First-principles data

Within rev-vdW-DF2, the reaction Ru(C6H6)(chd)* + O* → Ru(C6H6)* + cyclo[CH(O)CH2CH2CHCHCH]* on Ru(10-15) precovered with 5.9 O per nm² (1.69 nm² cell, chd: 1,3-cyclohexadiene) (remark: the barrier may be far too high, as the path may not begin at the reactant's lowest pose; the layer rearranges into a higher form than its reference, and a lower one may exist; the search may have missed a lower arrangement of the layer; the barrier may be too low, as DFT didn't follow the whole path; a lower path may have been missed; DFT didn't follow the whole path) is found to have a Ru-C distance in the transition state (breaking bond) of 2.74 Å, a C-O distance in the transition state (forming bond) of 1.47 Å, a magnitude of the transition state's imaginary frequency (rigid slab) of 42 cm-1, a net Bader charge on the adsorbate in the transition state of -0.56 e and a zero-point correction to the forward barrier of 0.06 eV.